First-principles data

Crystal & Space group & Case & Method & Remark & Result \\
\hline
Ta$_2$CrCo$_3$ & R$\bar{3}$m & - & WC & doubtful: it includes the strain energy of another functional's geometry & energy of formation -0.2 eV per atom \\
Y$_4$Te$_3$SeS$_3$ & C2 & - & MACE-MPA-0 (machine-learned potential) & - & highest zone-centre vibration of the computed cell 298.4 cm⁻¹ \\
Y2BiO2 & I4/mmm & - & TM & - & density of states within about 0.2 eV of the Fermi level 0.122 states/eV per atom \\
MgAg$_2$GeS$_4$ & P$\bar{4}$2m & on the lattice of MgAg2SnS4 & HSE06 & - & calculated smallest direct gap 1.826 eV \\